DFT results

compound & space group & method & interband ε$_2$ at 3 eV & interband ε$_2$ at 5 eV \\
\hline
Pd$_3$PtIn$_2$Te$_6$ & P$\bar{3}$m1 & r2SCAN+rVV10 & 11 & 5.1 \\